Computed values

r2SCAN run on KRhF6 (space group R-3m), (11-20) surface, 3.8 Å film finished: surface energy = 0.1 J/m²
PBEsol run on CaLa5Au6 (space group #71), (100)-oriented surface, 7.9-Å-thick slab finished: surface energy = 0.8 J/m²
r²SCAN+D3(BJ) run on sodium hexachlorozirconate(IV) (Na2ZrCl6) (space group #148), 2D sheet, layer count 3 (remark: doubtful) finished: mean electron mass = 2.64 electron masses
PET-MAD-S 1.6 (machine-learned potential) run on AgZn4 (space group C2/m), (001) surface, 16.5 Å film finished: surface energy = 1.0 J/m²